First-principles data

Compound; Space group; Method; Bulk elastic modulus [GPa]
Ca6As3P; P21/c; r²SCAN+rVV10; 43